{"formula": "Al3N4Y", "sg": "C2/m", "case": "in the YSc3N4 lattice", "xc": "PBEsol", "effective mass of electrons [m₀]": 0.16}
{"formula": "In4S2SeTe", "case": "free-standing 2D crystal", "xc": "BLYP", "effective mass of electrons [m₀]": 0.21}
{"formula": "CsRbPb2I6", "sg": "P4/mmm", "xc": "PBE+D3(BJ)", "effective mass of electrons [m₀]": 0.16}
{"formula": "titanium(IV) sulfide", "sg": "P6_3mc", "case": "in the SnS2 lattice", "xc": "r2SCAN+D3(BJ)", "effective mass of electrons [m₀]": 0.51, "observed": "TiS2 (C6, P-3m1): electron mass 1.5 m_e (single crystal, 9e+20 carriers per cm³, 298 K, n-type, Ti-rich)"}
{"formula": "GeO2Sn", "sg": "P4/nmm", "case": "biaxially strained by +1.6% in the (001) plane, cell otherwise fixed", "xc": "rev-vdW-DF2", "effective mass of electrons [m₀]": 0.30}
{"formula": "MoSeTe", "sg": "P-6m2", "xc": "PBEsol", "remark": "doubtful", "effective mass of electrons [m₀]": 0.46}
{"formula": "LiBiO3", "sg": "R-3c", "xc": "LDA", "effective mass of electrons [m₀]": 0.55}
{"formula": "CaFCl", "sg": "P4/nmm", "case": "+0.75% biaxial strain in the (001) plane", "xc": "LDA", "effective mass of electrons [m₀]": 0.59}
{"formula": "MoSe4W", "sg": "P-3m1", "case": "ε_[11-20] = +2.4%, uniaxial", "xc": "GFN1-xTB (tight binding)", "effective mass of electrons [m₀]": 0.98}
{"formula": "Al3As5In2", "sg": "C2", "xc": "PBE", "effective mass of electrons [m₀]": 0.06}
{"formula": "La5O9Y", "sg": "R3", "case": "ε_biax = +3.6% in the (0001) plane", "xc": "PBEsol", "effective mass of electrons [m₀]": 1.16}
{"formula": "B1 strontium telluride", "case": "ε_biax = -1.6% in the (001) plane", "xc": "PBE", "remark": "doubtful", "effective mass of electrons [m₀]": 0.31}
{"formula": "CsF6Rb2Sc", "sg": "I4/m", "xc": "PBEsol", "effective mass of electrons [m₀]": 0.51}
{"formula": "Ba2LaNbO6", "sg": "C2/m", "xc": "PBEsol", "effective mass of electrons [m₀]": 0.77}
{"formula": "MgCdTe2", "sg": "P3m1", "case": "-1.5% biaxial strain in the (0001) plane", "xc": "WC", "effective mass of electrons [m₀]": 0.11}
{"formula": "O6Si2Sn", "sg": "C222", "case": "in the GeSi2O6 lattice", "xc": "PBE", "effective mass of electrons [m₀]": 0.62}
{"formula": "Li2S4SnZn", "sg": "I-42m", "xc": "optB88-vdW", "effective mass of electrons [m₀]": 0.26}
{"formula": "Mo3S6Se2W", "sg": "Cm", "case": "ε_biax = +1.5% in the (100) plane", "xc": "PBE+D3(BJ)", "remark": "doubtful", "effective mass of electrons [m₀]": 0.60}
{"formula": "HfO5W", "sg": "I4mm", "xc": "PBE", "remark": "doubtful", "effective mass of electrons [m₀]": 0.46}
{"formula": "Ba3Ti2PbO9", "sg": "Amm2", "xc": "PBE", "effective mass of electrons [m₀]": 0.55}
{"formula": "Pb3HfZr2O9", "sg": "P4/mmm", "xc": "PBE", "remark": "doubtful", "effective mass of electrons [m₀]": 0.28}
{"formula": "ZnZrCSe", "sg": "P3m1", "xc": "vdW-DF", "effective mass of electrons [m₀]": 1.08}
{"formula": "CaS4Zn3", "sg": "Amm2", "xc": "mBJ", "effective mass of electrons [m₀]": 0.33}
{"formula": "C2HfSn", "sg": "P3m1", "xc": "PBE", "effective mass of electrons [m₀]": 0.54}
{"formula": "Bi2BrCl4I", "case": "free-standing 2D crystal, under an in-plane biaxial strain of +1.5%", "xc": "GLLB-SC", "effective mass of electrons [m₀]": 0.83}
{"formula": "MoO9W2", "sg": "Cmmm", "case": "ε_[010] = -2.4%, uniaxial", "xc": "PBE", "remark": "doubtful: the gap is so narrow that the bands may be inverted", "effective mass of electrons [m₀]": 0.22}
{"formula": "cadmium metastannate", "sg": "R32", "case": "ε_biax = -1.6% in the (11-20) plane", "xc": "PBE", "effective mass of electrons [m₀]": 0.15}
{"formula": "In2GaAlO6", "sg": "Cm", "case": "+1.12% shear strain between [100] and [010]", "xc": "optB88-vdW", "remark": "doubtful: the differences between the cells may be largely numerical noise or rounding", "effective mass of electrons [m₀]": 0.25}
{"formula": "O6PbSr2Zr", "sg": "Amm2", "xc": "vdW-DF", "effective mass of electrons [m₀]": 0.26}
{"formula": "half-Heusler TaFeSb", "sg": "F-43m", "xc": "LDA (VWN)", "effective mass of electrons [m₀]": 0.34}
{"formula": "AsB6N5", "sg": "Cm", "xc": "GFN1-xTB (tight binding)", "remark": "doubtful", "effective mass of electrons [m₀]": 2.70}
{"formula": "B6N5Sb", "sg": "R32", "xc": "GFN1-xTB (tight binding)", "remark": "doubtful: it relaxed to a cell whose proportions differ from the given one's by over 8%", "effective mass of electrons [m₀]": 1.14}